First-principles data

* V_O in amorphous In-Zn-O (In:Zn = 1:2 at. ratio), mean value over samples: HISS + transition-state theory with r²SCAN prefactors (remark: a learned potential made the glass; not checked against measurements) activation energy of the defect's diffusivity (charge +2, 100 to 400 °C) 1.32 eV
* Al-terminated Al<sub>3</sub>Ti(110) with an adsorbed H atom: rev-vdW-DF2 shortest bond from adsorbate H to surface Al 1.85 Å, shortest bond from adsorbate H to surface Ti 1.89 Å